DFT results

* Si(OEt)4 adsorbed on aminated monoclinic HfO2(001), with 3.8 bridging NH2 and 3.8 bridging OH per nm², molecularly adsorbed at 0.95 per nm²: r2SCAN+rVV10 (remark: the surface is metastable, as it has a lower form) shortest O(adsorbate)-Hf(surface) bond length 2.26 Å, shortest Si(adsorbate)-O(surface) bond length 1.75 Å, minimum H-bond length, surface N-H···O (H···acceptor distance) 1.93 Å, largest change in Si–O bond distance upon adsorption 0.207 Å, largest change in C–O bond distance upon adsorption -0.013 Å